## Pb3Ge5Se2Te6 (Cm), -1% uniaxial strain along [100]
r²SCAN results
cell volume per atom: 29.6 A^3/atom